{"formula": "Au2Ga5", "sg": "C2/c", "case": "(001) surface, 12.3 Å film", "xc": "PBEsol+D3(BJ)", "remark": "doubtful: it includes the strain energy of another functional's geometry", "surface energy γ [J/m^2]": 1.23}
{"formula": "trigonal CdZn3S2Te2", "sg": "No. 156", "xc": "DFT (LDA)", "remark": "doubtful: it includes the strain energy of another functional's geometry", "ΔH_f [eV atom⁻¹]": -0.51}
{"formula": "Pt2GaSi", "sg": "P21/m", "case": "(001) surface, 18.7 Å film", "xc": "WC", "electronic density of states near the Fermi level (within about 0.2 eV) [states/eV per atom]": 0.309}
{"formula": "cubic Cs2ScAgF6 (cesium scandium silver fluoride)", "sg": "No. 225", "case": "(110) face, film 12.6 angstroms in thickness", "xc": "hybrid DFT (HSE06)", "calculated band-gap energy [eV]": 4.83}
{"formula": "tetragonal ZnAl2Te4 (zinc aluminum telluride)", "sg": "No. 111", "case": "point defect Ni_Al, substitution level 1/8", "xc": "hybrid DFT (HSE06)", "remark": "doubtful", "calculated maximum gap around the Fermi energy [eV]": 0.558, "calculated energy of the lowest unoccupied state relative to the highest occupied state [eV]": 0.556}
{"formula": "Ta3Ti3In2", "sg": "I4mm", "xc": "SG4", "mean atomic volume [Å³/atom]": 18.0}
{"formula": "HfZr2NbN4", "sg": "P4/mmm", "case": "(110) surface, 9.0 Å film", "xc": "PET-OMat-S (machine-learned potential)", "surface energy γ [J/m^2]": 1.08}
{"formula": "tetragonal Mg2Zr2Zn intermetallic", "sg": "No. 139", "case": "(101) face, film 9.3 angstroms in thickness", "xc": "hybrid DFT (HSE06)", "calculated band-gap energy [eV]": 0.00}